Simulation summary

When La2PtSi2 (010) (space group No. 12) (6.4 Å film) is calculated with r2SCAN (remark: doubtful: it includes the strain energy of another functional's geometry), the surface energy σ is 1.37 J m-2.
When BaSiSr (100) (space group No. 62) (4.2 Å film) is calculated with LDA, the valence band maximum below the vacuum level is 1.21 eV.
We ran r2SCAN on FeP4Ru (110) (space group No. 10) (9.7 Å film) and found that its vacuum work function is 5.00 eV.
When a neutral S interstitial in Pb7STe6 (space group C2/m) (42-atom cell, from the pure elements) is calculated with r2SCAN, the E_f is 0.93 eV.
We ran r2SCAN+rVV10 on MgYAu4Al2 (space group R-3m) and found that its DOS near EF (about ±0.4 eV) is 0.357 states/eV per atom.
We ran LDA on carbon incorporated on the nitrogen sublattice (next to 6 Sc) in N4Sc3Zr (space group No. 221) (1 in 16) (remark: doubtful) and found that its DOS near EF (about ±0.4 eV) is 0.144 states/eV per atom.
When the (0001) surface of Ni2Sn3 (space group P63/mmc) (12.4 Å film) is calculated with HSE06, the calculated band gap is 0.00 eV.
We ran rev-vdW-DF2 on a neutral vacancy on the aluminum sublattice (13-fold site) in Al4Ir3 (space group No. 166) (28-atom cell, Al-rich) (remark: doubtful: it includes the strain energy of another functional's geometry) and found that its E_f is 3.39 eV.
When Au5Ag6Zn (space group Immm) is calculated with r2SCAN, the volume is 17.1 A^3/atom.
We ran BLYP on FeHf4Pt (space group No. 124) and found that its DOS near EF (about ±0.4 eV) is 1.054 states/eV per atom.
When boron incorporated on the silicon sublattice (site 1 of 2) in C8MoSi7 (space group No. 119) (1 in 14) is calculated with r2SCAN, the substitution energy is 1.01 eV.
When SrCa5Zn4 (space group P4/mmm) is calculated with r2SCAN, the volume is 28.8 A^3/atom.
When CsRbK2Sr4Bi4 (space group I4mm) is calculated with PBEsol0, the calculated band gap is 1.65 eV.
When a neutral vacancy on the indium sublattice (next to 1 N) in In5NP4 (space group No. 82) (30-atom cell) is calculated with LDA, the calculated largest Eg near the Fermi energy is 0.228 eV and the calculated E_gap (HOMO-LUMO) is 0.000 eV.
We ran HSE06 on antimony incorporated on the cadmium sublattice (site 2 of 2) in Cd2HgS3 (space group No. 186) (1 in 12) (remark: doubtful) and found that its calculated largest Eg near the Fermi energy is 1.289 eV.
When Pd5Zr3 (110) (space group No. 123) (7.3 Å film) is calculated with HSE06 (remark: doubtful: it includes the strain energy of another functional's geometry), the surface energy σ is 1.54 J m-2.